First-principles data

Compound; Space group; Case; Theory; Remark; Quadrupole coupling eQVzz/h of ⁹¹Zr [MHz]; Net spin on the atom (in its Voronoi cell) [electrons]
monoclinic ZrO2; P21/c; C on O's site next to Sr on Zr's site, charge +1, spin 1/2, on the O site with 3 Zr at a mean 2.09 Å, about C1 symmetry, nucleus: Zr with 6 O at 2.00 to 2.30 Å and 1 C at 2.43 Å, 2.43 Å from the atom with the most spin; PBEsol on HSE06 geometries; this charge is never the stable one; -49.6; 0.068
ordered Hf0.5Zr0.5O2; No. 7; La-Ta pair (La_Hf–Ta_Hf), polar orthorhombic phase, Hf and Zr in alternate (001) planes, charge +1, spin 1/2, about C1 symmetry, nucleus: Zr with 7 O at 2.01 to 2.33 Å, 2.1 Å from the atom with the most spin; DD-PBE0 on HSE06 geometries; a lower, rearranged state exists; -19.4; -0.012